crystal  space group  functional  remark  enthalpy of formation [eV per atom]
rhombohedral As1 Ba2 P1 S6  R3, No. 146  rVV10  -  -1.17
rhombohedral O2 Pd1 Ru1  R-3m, No. 166  HSE06 hybrid DFT  -  -0.59
rhombohedral Mo4 V1  R-3m, No. 166  HSE06 hybrid DFT  doubtful: it includes the strain energy of another functional's geometry  -0.10
orthorhombic Ba1 Ca1 Hf2 O6  Imm2, No. 44  DFT (PBEsol)  -  -3.39
YCu4Al  F-43m  r2SCAN meta-GGA  -  -0.30
monoclinic Ni1 Pt1 Se4  P2/m, No. 10  r²SCAN+D3(BJ)  -  -0.37
hexagonal Ru3 Ti1  P6$_{3}$/mmc, No. 194  r²SCAN+SOC  -  -0.23
tetragonal Cd2 Mg1 Te5 Zn2  I-4m2, No. 119  r2SCAN meta-GGA  -  -0.65
Au2MgSiO4  C2/m  MACE-MPA-0+D3(BJ) (machine-learned potential)  -  -1.82
orthorhombic Al2 Bi1 O8 Sb1  Cmmm, No. 65  DFT (PBEsol)  -  -1.99
monoclinic Cu3 Ga1 Y2  Cm, No. 8  MACE-MPA-0 (machine-learned potential)  -  -0.39
Lu2PtAg  P4/mmm  r2SCAN meta-GGA  -  -0.86